DFT results

tetragonal CrHfN (P4/nmm) was studied in PBEsol, where its density of states N(E) averaged over approximately E_F ± 0.4 eV equals 0.517 states/eV per atom.
Within r2SCAN, substitutional Ti on the Ca site in tetragonal CaGe2PtZn (I-4m2) (substituted fraction x = 1/5) is found to have a density of states N(E) averaged over approximately E_F ± 0.4 eV of 0.291 states/eV per atom.